clean Si(100)-p(2×2) buckled-dimer surface after addition of 0.8 HBr per nm², recoil ejection of H from the surface, H bonded to 1 surface Si atom and 0.63 Å lower than the highest atom, initial velocity along the outward normal, 1.18 nm² supercell, T = 0 K by r2SCAN meta-GGA → pre-kick H-Si surface-attachment bond length 1.49 Å, net atomic charge from Bader analysis of the H atom about to be kicked -0.60 e